Calculated properties

trigonal TiS2 (titanium disulfide) in P-3m1, -3% biaxial strain parallel to (0001)
functional: PBE+D3(BJ)
lattice parameter a: 3.260 Å
unit cell dimension c: 5.568 Å
calculated density: 3.628 g/cc
average distance from each atom to its closest neighbor: 2.390 Å
distance from titanium to the closest atom in its first coordination shell: 2.390 Å
maximum first-shell Ti–neighbour separation r_max: 2.390 Å
experiment: unstrained TiS2 (hexagonal, P-3m1): a = 3.407, c = 5.701 Å, density 3.22 g/cm³

rhombohedral CoMnSe2Zr2 in R3m
functional: MACE-MPA-0 (machine-learned potential)
average volume per atom: 17.2 Å3/atom

rhombohedral Li4NiO8Ru3 in R-3m
functional: r²SCAN
average volume per atom: 9.2 Å3/atom

trigonal Co2RuSi6 in P-3m1
functional: MACE-MPA-0 (machine-learned potential)
K_0: 173 GPa

TiVO4 in I-4m2, +6.75% shear strain between [110] and [001]
functional: PET-OMat-S (machine-learned potential)
strain energy E_s: 6.947 meV/atom
shear stress: 2.871 GPa

orthorhombic CrFeNiPt in Pmm2
functional: revTPSS
DOS near E_F (about ±0.4 eV): 0.881 states/eV per atom
largest atomic spin magnetic moment: 2.822 Bohr magnetons

orthorhombic Hf3N8Nb5 in Fmm2
functional: GGA-PBEsol
calculated band-gap energy: 0.00 eV

Si2CN4 in Aea2, +1% biaxial strain in the (001) plane
functional: GFN1-xTB (tight binding)
remark: doubtful
directional harmonic mean hole mass ⟨1/m_h*⟩⁻¹: 2.647 mₑ